Simulation summary

Compound  Space group  Case  Functional  Remark  ΔE_f [eV]
Ir4SiGe3  R3  neutral Ir_{Ge}, relative to the pure elements, supercell of 32 atoms  PET-MAD-S 1.6 (machine-learned potential)  -  1.54
HfZrTiN3 (hafnium zirconium titanium nitride)  P3m1  neutral Vac_{Ti}, relative to the pure elements, supercell of 24 atoms  optB88-vdW  doubtful: it includes the strain energy of another functional's geometry  3.13
Be-Pt compound Be12Pt  I4/mmm  neutral Vac_{Be} (site 2 of 3), platinum-rich, 52 atoms/cell  PW91  doubtful: it includes the strain energy of another functional's geometry  0.09
spinel CdIn2O4  Fd-3m  neutral In vacancy, 28-atom cell, from the pure elements  GGA-PBE  -  8.27
Hf4TiC2N3  Cm  neutral Ti-on-Hf antisite (site 3 of 4), 30-atom cell, from the pure elements  GGA-PBEsol  -  0.28
ZrTiN2 (zirconium titanium nitride)  Cmmm  neutral Vac_{N} (site 2 of 4), relative to the pure elements, supercell of 32 atoms  r²SCAN  doubtful  3.32
LiSiNO  Pca2_1  neutral Vac_{N}, relative to the pure elements, supercell of 32 atoms  PW91  doubtful: it includes the strain energy of another functional's geometry  5.46
W3MoS4Te4  P3m1  neutral S_{W} (site 2 of 3), relative to the pure elements, supercell of 36 atoms  SevenNet-l3i5+D3(BJ) (machine-learned potential)  -  2.43